DFT results

[r2SCAN+rVV10 with HSE06 band edges] Ag3NbS4 [P-43m], Sr on Ag's site (remark: further charges may be stable): unpaired electron count at charge +1 = 0.00, unpaired electron count at charge 0 = 1
[r2SCAN+rVV10] hexagonal GeSb₂Te₄(0001) surface [R-3m], terminated by Te over Sb: surface energy σ = 0.16 J m⁻²
[r2SCAN on a learned potential's paths] Ba4Mg(CN2)4F2 [P21/c], F migration by the vacancy mechanism, charge: -1, path: the easiest: migration energy ΔE_m = 1.95 eV
[hybrid DFT (HSE06)] InGaZnO₄ [P2/m], F-Li pair (Fᵢ–Li_Zn), ordered alloy phase (remark: Li_Zn–F_i(0) can rearrange into a lower defect; Li_Zn–F_i can rearrange into a lower defect): (1+/0) level relative to the valence band maximum = 0.25 eV, (1+/0) level's depth below the conduction band minimum = 2.73 eV, (0/1-) level relative to the valence band maximum = 0.94 eV, (0/1-) level's depth below the conduction band minimum = 2.04 eV